{"compound": "baddeleyite-type HfO2", "system": "yttrium replacing hafnium neighboring niobium replacing hafnium, charge +1, spin 1/2, about C1 symmetry, nucleus: O with 2 Hf at 2.14 to 2.16 Å and 1 Y at 2.37 Å, with the most spin", "method": "DD-PBE0 on HSE06 geometries", "¹⁷O hyperfine coupling (Axx + Ayy + Azz)/3 [MHz]": -41.2, "axial component of the ¹⁷O hyperfine tensor, (A∥ − A_iso)/2 [MHz]": -116, "¹⁷O CQ [MHz]": -14.0, "atomic spin population (Voronoi partitioning) [electrons]": 0.780}